With non-spin-polarized r2SCAN+rVV10//rev-vdW-DF2, we obtain for the reaction Al(N(CH3)2)F2* → AlF2* + N(CH3)2* on NiAl(110) (remark: the same calculation in rev-vdW-DF2 missed its lab check; these minima needn't be the lowest) an E_TS − E_min, with min the local minimum just before the transition state of 0.430 eV and a reverse activation energy relative to the adjacent product-side local minimum of 0.026 eV.

With non-spin-polarized r2SCAN+rVV10//rev-vdW-DF2 in VASP, we obtain for the reaction AlH2Br* → AlHBr* + H* on Al3Sc(111) (remark: the same calculation in rev-vdW-DF2 missed its lab check; these minima needn't be the lowest) an E_TS − E_min, with min the local minimum just before the transition state of -0.008 eV and a reverse activation energy relative to the adjacent product-side local minimum of 0.189 eV.

With non-spin-polarized r2SCAN+rVV10//rev-vdW-DF2, we obtain for the H-elimination step cyclo[C(CH₂CH₃)CH₂CH₂CH₂CH₂CH₂]* → cyclo[C(CH₂CH₃)CH₂CH₂CH₂CH₂CH]* + H* on an Ru(10-11) slab (remark: the same calculation in rev-vdW-DF2 missed its lab check; these minima needn't be the lowest) an E_TS − E_min, with min the local minimum just before the transition state of 0.010 eV and a reverse activation energy relative to the adjacent product-side local minimum of 0.558 eV.

With non-spin-polarized r2SCAN+rVV10//rev-vdW-DF2, we obtain for CH₃CHCHC(ads) → CH₂CHCHC(ads) + H(ads) on the Ir(211) surface (remark: the same calculation in rev-vdW-DF2 missed its lab check; these minima needn't be the lowest) an E_TS − E_min, with min the local minimum just before the transition state of 0.435 eV and a reverse activation energy relative to the adjacent product-side local minimum of 0.874 eV.